DFT results

PBEsol run on a 5-atom Au cluster on bare β-Mo2N(001), lowest flat-lying form finished: minimum Au-Au interatomic distance in the cluster = 2.81 Å, closest contact with a surface N atom = 2.58 Å, net atomic charge summed over the cluster, Bader method = -2.18 e, Hirshfeld net spin population N↑ − N↓ of the cluster = 0.0 μB, E_adh, frozen free-cluster reference (positive = bound) = 13.25 eV
PBEsol run on a 4-atom Au cluster on θ-TaN(0001), with a full layer of NH in the places of the next N, lowest heaped or upright form (remark: an idealized termination) finished: minimum Au-Au interatomic distance in the cluster = 2.52 Å, closest contact with a surface N atom = 2.09 Å, net atomic charge summed over the cluster, Bader method = -0.27 e, Hirshfeld net spin population N↑ − N↓ of the cluster = 0.0 μB, E_adh, frozen free-cluster reference (positive = bound) = 1.87 eV